Computed values

* nitrogen on the oxygen site near the interface of a-HfO$_2$ on a-InGa$_3$Zn$_2$O$_8$, 1.5 Å into the amorphous InGa3Zn2O8 from interface 1, at a site bonded to 2 Ga + 1 Hf: HSE06 (remark: one site in one model; its depth differs with its charge; this method missed its lab check) isotropic N-14 hyperfine coupling of the atom with the most spin (charge state +4) 20.7 MHz